Calculated properties

Compound; Symmetry; Case; Method; Remark; Result
baddeleyite-type HfO2; -; C–Sn complex (C_{O}–Sn_{Hf}), oxygen site having 3 hafnium neighbours, mean distance 2.08 Å, excess of spin-up over spin-down worth 1 μB at charge +3 and 0 μB at charge +2; HSE06; "it has rearranged away from the named sites; one charge is never the lowest (negative U); the host also self-traps holes; such barriers missed their lab check, and real ones can be far lower"; "hole capture barrier Eb (classical, CCD, initial charge state q = +2) 0.27 eV; Marcus hole-capture barrier, q = +2 0.14 eV"
alpha-Al2O3; R-3c; Re on Al's site, net spin 1 μB at charge -3 and 0 μB at charge -4; r2SCAN; "one charge is never the lowest (negative U); an unsure charge correction; such barriers missed their lab check, and real ones can be far lower"; "classical barrier to electron trapping by the defect in charge state -3, from configuration-coordinate curves 0.02 eV; Marcus-theory energy barrier to electron capture, initial charge -3 0.01 eV"
diamond cubic Si; Fd-3m; Ga on Si's site next to Zn on Si's site, net spin 1 μB at charge 0 and 0 μB at charge -1; HISS; "the carrier changes its orbital on the way; such barriers missed their lab check, and real ones can be far lower"; "classical barrier to electron trapping by the defect in charge state 0, from configuration-coordinate curves 1.17 eV; Marcus-theory energy barrier to electron capture, initial charge 0 1.64 eV; Marcus hole-capture barrier, q = -1 0.06 eV"
rutile TiO2; P42/mnm; Hg on Ti's site, net spin 0 μB at charge 0 and 1 μB at charge -1, in a metastable form at charge -1; DD-r2SCAN; "one charge is never the lowest (negative U); the carrier changes its orbital on the way; depends on the cell's size; from an extrapolated curve; such barriers missed their lab check, and real ones can be far lower"; "classical barrier to electron trapping by the defect in charge state 0, from configuration-coordinate curves 0.05 eV; Marcus-theory energy barrier to electron capture, initial charge 0 0.07 eV"
monoclinic ZrO2; P21/c; Zr self-interstitial, net magnetization 1 μB (q = +1), 0 μB (q = 0); HISS; such barriers missed their lab check, and real ones can be far lower; "classical barrier to electron trapping by the defect in charge state +1, from configuration-coordinate curves 0.01 eV; Marcus-theory energy barrier to electron capture, initial charge +1 0.00 eV"
bixbyite In2O3; Ia-3; Zn–vacancy complex (Zn_{In}–V_{In}), on In bonded to 6 O at 2.18 Å on average and In bonded to 6 O at 2.19 Å on average, magnetization 4 μB per cell at charge +2 and 3 μB per cell at charge +1; HSE06; "the same atoms are lower as another defect; the spin is unsure; from an extrapolated curve; such barriers missed their lab check, and real ones can be far lower"; "classical barrier to electron trapping by the defect in charge state +2, from configuration-coordinate curves 0.26 eV; Marcus-theory energy barrier to electron capture, initial charge +2 0.37 eV"
β-Ga2O3; C2/m; Ti substitutional on Ga, gallium site having 6 oxygen neighbours, mean distance 2.00 Å, excess of spin-up over spin-down worth 0 μB at charge +1 and 1 μB at charge 0; HISS; such barriers missed their lab check, and real ones can be far lower; "classical barrier to electron trapping by the defect in charge state +1, from configuration-coordinate curves 0.04 eV; Marcus-theory energy barrier to electron capture, initial charge +1 0.05 eV"
periclase (MgO); -; N substitutional on O, net magnetization 1 μB (q = 0), 0 μB (q = -1); HISS; such barriers missed their lab check, and real ones can be far lower; classical barrier to electron trapping by the defect in charge state 0, from configuration-coordinate curves 1.93 eV
HfZrO4; Pc; Ta on Hf's site next to interstitial H, net spin 1 μB at charge -1 and 0 μB at charge -2, in a metastable form at charge -2; HISS; "a lower electronic state was found; such barriers missed their lab check, and real ones can be far lower"; "classical barrier to electron trapping by the defect in charge state -1, from configuration-coordinate curves 0.15 eV; Marcus-theory energy barrier to electron capture, initial charge -1 0.13 eV"
3C-SiC; -; H interstitial, net magnetization 1 μB (q = 0), 0 μB (q = -1), metastable geometry for q = 0; r2SCAN; "one charge is never the lowest (negative U); such barriers missed their lab check, and real ones can be far lower"; "classical barrier to electron trapping by the defect in charge state 0, from configuration-coordinate curves 0.28 eV; Marcus-theory energy barrier to electron capture, initial charge 0 0.22 eV; Marcus hole-capture barrier, q = -1 0.03 eV"
InGaZnO4; P2/m; Al–Li complex (Al_{Ga}–Li_{Zn}), cation-ordered structure, total magnetic moment 1 μB for q = 0 and 0 μB for q = -1; HSE06; "the pair isn't bound at some charges; the carrier changes its orbital on the way; such barriers missed their lab check, and real ones can be far lower"; classical barrier to electron trapping by the defect in charge state 0, from configuration-coordinate curves 0.31 eV
wurtzite AlN; P63mc; W on Al's site, net spin 1 μB at charge +2 and 2 μB at charge +1; r2SCAN; "from an extrapolated curve; such barriers missed their lab check, and real ones can be far lower"; hole capture barrier Eb (classical, CCD, initial charge state q = +1) 0.38 eV
wurtzite ZnO; P63mc; N–H complex (N_{O}–H_{i}), net magnetization 1 μB (q = +1), 0 μB (q = 0), metastable geometry for q = 0; HISS; "the carrier changes its orbital on the way; one vibration describes it poorly; from an extrapolated curve; such barriers missed their lab check, and real ones can be far lower"; hole capture barrier Eb (classical, CCD, initial charge state q = 0) 0.00 eV
beta-Si3N4; -; Al–H complex (Al_{Si}–H_{i}), net magnetization 0 μB (q = 0), 1 μB (q = -1), metastable geometry for q = 0; HSE06; "a lower electronic state was found; one charge is never the lowest (negative U); the carrier changes its orbital on the way; one vibration describes it poorly; from an extrapolated curve; such barriers missed their lab check, and real ones can be far lower"; "classical barrier to electron trapping by the defect in charge state 0, from configuration-coordinate curves 0.38 eV; Marcus-theory energy barrier to electron capture, initial charge 0 0.39 eV; Marcus hole-capture barrier, q = -1 0.09 eV"
zinc-blende GaAs; F-43m; Fe substitutional on Ga, net magnetization 5 μB (q = 0), 4 μB (q = -1); DD-r2SCAN; such barriers missed their lab check, and real ones can be far lower; "classical barrier to electron trapping by the defect in charge state 0, from configuration-coordinate curves 1.60 eV; Marcus-theory energy barrier to electron capture, initial charge 0 1.70 eV; hole capture barrier Eb (classical, CCD, initial charge state q = -1) 0.88 eV; Marcus hole-capture barrier, q = -1 0.79 eV"
α-quartz SiO2; P3221; F–Sn complex (F_{O}–Sn_{Si}), net magnetization 1 μB (q = 0), 0 μB (q = -1), metastable geometry for q = 0; r2SCAN; "it has rearranged away from the named sites; one vibration describes it poorly; such barriers missed their lab check, and real ones can be far lower"; "classical barrier to electron trapping by the defect in charge state 0, from configuration-coordinate curves 0.88 eV; Marcus-theory energy barrier to electron capture, initial charge 0 0.57 eV; hole capture barrier Eb (classical, CCD, initial charge state q = -1) 1.85 eV; Marcus hole-capture barrier, q = -1 0.71 eV"
zinc-blende ZnSe; -; As substitutional on Se, net magnetization 1 μB (q = 0), 0 μB (q = -1); DD-r2SCAN; "the carrier changes its orbital on the way; such barriers missed their lab check, and real ones can be far lower"; "classical barrier to electron trapping by the defect in charge state 0, from configuration-coordinate curves 0.89 eV; Marcus-theory energy barrier to electron capture, initial charge 0 1.80 eV; Marcus hole-capture barrier, q = -1 0.06 eV"
wurtzite GaN; P63mc; Sc on Ga's site next to interstitial N, net spin 1 μB at charge +2 and 2 μB at charge +1; HISS; "the carrier changes its orbital on the way; from an extrapolated curve; such barriers missed their lab check, and real ones can be far lower"; hole capture barrier Eb (classical, CCD, initial charge state q = +1) 0.10 eV
3C-GaP; -; Pt substitutional on Ga, net magnetization 0 μB (q = -1), 1 μB (q = -2); HISS; "the spin is unsure; a lower electronic state was found; the carrier changes its orbital on the way; such barriers missed their lab check, and real ones can be far lower"; "classical barrier to electron trapping by the defect in charge state -1, from configuration-coordinate curves 0.71 eV; Marcus-theory energy barrier to electron capture, initial charge -1 0.28 eV"